Crystal	Symmetry	Case	Functional	Electronic density of states near the Fermi level (within about 0.2 eV) [states/eV per atom]
Hg1 Se1 Sn1 Te1	P-6m2	-	rev-vdW-DF2	0.353
Ag2 Al3 Ni1	P4/mmm	+1.5% biaxial strain in the (001) plane	revTPSS	0.247